DFT results

PBE0-D3(BJ) on r2SCAN+rVV10 geometries run on a-Si₂N₂O, reaction Si-O + NH3 → Si-NH2 + H-O of one molecule with one Si-O bond, at one 1.61 Å bond picked as typical, with the attacked Si bonded to 3 O and 1 N, and the leaving O to 2 Si at an angle of 122° to the bond (remark: a learned potential made the glass) finished: calculated zone-centre energy gap of the cell prior to the molecule's arrival = 5.91 eV, calculated Γ-point band gap of the supercell in the pre-reaction complex = 6.03 eV
r2SCAN with HSE06 band edges run on ZrO2 (Pca21), interstitial Pt (remark: a lower state may be missing) finished: E_ZPL (electron capture, initial charge +1) = 2.75 eV, structural relaxation energy after a defect of charge +1 captures an electron = 1.33 eV, mean energy of the phonons coupled to electron capture by a center of charge +1 = 55 meV, lower bound to the Huang-Rhys S factor for electron capture at a centre in charge state +1 = 24.3, classical activation energy for non-radiative electron capture by a centre of charge +1 = 0.38 eV, free-to-bound emission linewidth at room temperature (electron capture in charge state +1) = 0.72 eV
r2SCAN-D4//ωB97X-D3(BJ) run on gas-phase reaction CoCp(CO)2 + Si(OH)4 → Co(OSi(OH)3)(CO)2 + CpH, second reactant: a molecular model of a silanol, in a model with no Si-H; surface modeled: silica (remark: not checked against measurements; the saddle lies below the separated products; part of the path wasn't followed, so the barrier may be higher) finished: enthalpy of the singlet transition state relative to the separated reactants at 298 K = 130.3 kJ/mol
ωB97M-V//ωB97X-D3(BJ) run on gas-phase protolysis Pt(MeCp)(CH3)3 + HI → Pt(CH3)3I + MeCpH, MeCpH: 1-methylcyclopentadiene (remark: this method missed its lab check on activation energies) finished: enthalpy of the singlet transition state relative to the separated reactants at 298 K = 67.7 kJ/mol